Simulation summary

crystal, symmetry, case, functional, result
PdAu2In, I-4m2, -, GGA-PBEsol, lowest Γ-point phonon frequency excluding acoustic modes (imaginary reported as negative) 84.23 cm-1
trigonal VTaCSi, "P-3m1, #164", -, GGA-PBEsol, lowest Γ-point phonon frequency excluding acoustic modes (imaginary reported as negative) 109.3 cm-1; ρph(300 K) in the ab plane 22.01 μΩ-cm; phonon-limited electrical resistivity ρc at 300 K 31.68 μΩ-cm; electron-phonon coupling constant λ 0.507; 300 K electron mean free path 6.033 nm
rhombohedral BeK2Rb2AsP, "R3m, #160", -2% uniaxial strain along [11-20], r²SCAN, lowest Γ-point phonon frequency excluding acoustic modes (imaginary reported as negative) 38.07 cm-1; average electronic part of the relative permittivity 4.118; mean long-wavelength refractive index 2.029
hexagonal CdCaOS, "P6_3mc, #186", on the lattice of CaCdOSe, SG4, lowest Γ-point phonon frequency excluding acoustic modes (imaginary reported as negative) 47.12 cm-1; average electronic part of the relative permittivity 5.135; mean long-wavelength refractive index 2.266; birefringence (ne − no) -0.092